Computed values

SiTe3Y, atomically thin sheet by LDA → calculated largest gap near E_F 0.969 eV, calculated highest occupied to lowest unoccupied eigenvalue gap 0.969 eV